(10-12)-oriented MAX-phase Cr2GeC surface / DFT (PBEsol) / work function: 4.27 eV
BF3 (space group P41212) / r²SCAN+rVV10 / density: 2.23 g/cm³ / energy above competing phases: -1084 meV/atom / cohesive energy: 5.21 eV/atom; vs observed: BF3 (phase not stated): density 1.87 g/cm³ (143 K, solid, relative density)
Al7C (space group P4/mmm) / DFT (r2SCAN) / magnetic moment: 0.00 μB per atom
(110)-oriented LiSn2N3 surface (space group Cmc21) / DFT (r2SCAN) / ionization energy: 5.60 eV
ordered GeSe0.75S0.25 (space group Pmn21) / r²SCANh / mass that the first step gives off as Se: 42.3 %
MnP-type WP (space group Pnma) / r²SCAN+rVV10 / density: 12.35 g/cm³ / cohesive energy: 6.38 eV/atom / states at Fermi level: 0.366 per eV per atom; vs observed: density 12.06 g/cm³ (MnP type, direct density measurement)
(20-21)-oriented NbNiSi surface (space group P-62m), non-spin-polarized / DFT (r2SCAN) / surface energy: 2.35 J/m²
SrY2ZnO5 (space group P4/ncc) / DFT (r2SCAN) / magnetic moment: 0.00 μB per atom